Simulation summary

We ran rVV10 on monoclinic CuAlTe2 [No. 6] and found that its hole conductivity effective mass (directional harmonic mean) is 0.297 m_e, its Voigt–Reuss–Hill shear modulus is 12.51 GPa, its Young's modulus E in the Hill approximation is 32.30 GPa and its Hill-averaged Poisson ratio is 0.291. We ran r²SCAN on CsB3S5 [P1] and found that its hole conductivity effective mass (directional harmonic mean) is 2.122 m_e. We ran PBEsol on tetragonal KCaSb [No. 129] and found that its hole conductivity effective mass (directional harmonic mean) is 2.313 m_e, its Voigt–Reuss–Hill shear modulus is 9.96 GPa, its Young's modulus E in the Hill approximation is 25.67 GPa, its elastic stiffness constant C11 is 39.77 GPa and its elastic stiffness constant C12 is 4.49 GPa. We ran r²SCAN on orthorhombic Al2TaNbO8 [No. 71] and found that its hole conductivity effective mass (directional harmonic mean) is 1.646 m_e and its highest Gamma-point phonon wavenumber of the calculated cell is 854.0 1/cm. When orthorhombic AuS2I [No. 20] is calculated with r²SCAN+D3(BJ) (remark: doubtful: two programs disagree under rVV10), the hole conductivity effective mass (directional harmonic mean) is 0.731 m_e. We ran PBEsol on hexagonal NaBeAs [No. 187] and found that its hole conductivity effective mass (directional harmonic mean) is 0.516 m_e, its Voigt–Reuss–Hill shear modulus is 28.84 GPa, its Young's modulus E in the Hill approximation is 71.67 GPa, its elastic stiffness constant C11 is 157.0 GPa and its elastic stiffness constant C12 is 38.00 GPa. We ran PBEsol on trigonal MgPb2Se3 [No. 164] (remark: doubtful: the gap is so narrow that the bands may be inverted) and found that its hole conductivity effective mass (directional harmonic mean) is 0.163 m_e. When trigonal Al3AsSb2 [No. 156] is calculated with LDA, the hole conductivity effective mass (directional harmonic mean) is 0.192 m_e, the Voigt–Reuss–Hill shear modulus is 32.86 GPa, the Young's modulus E in the Hill approximation is 83.63 GPa, the elastic stiffness constant C11 is 110.1 GPa and the elastic stiffness constant C12 is 38.56 GPa. When tetragonal ZnAlBS4 [No. 82] is calculated with HSE06 (remark: doubtful), the hole conductivity effective mass (directional harmonic mean) is 1.154 m_e. When trigonal Sn2GeSSe5 [No. 156] is calculated with r²SCAN+D3(BJ) (remark: doubtful: the gap is so narrow that the bands may be inverted), the hole conductivity effective mass (directional harmonic mean) is 0.571 m_e. When Sr3Sc2Cu2O5Se2 [I4/mmm] is calculated with PBEsol, the hole conductivity effective mass (directional harmonic mean) is 0.779 m_e, the Voigt–Reuss–Hill shear modulus is 35.75 GPa, the Young's modulus E in the Hill approximation is 95.45 GPa, the elastic stiffness constant C11 is 181.2 GPa and the elastic stiffness constant C12 is 94.61 GPa. We ran PBEsol on MgPdF6 [Fm-3m] (remark: doubtful) and found that its hole conductivity effective mass (directional harmonic mean) is 3.147 m_e.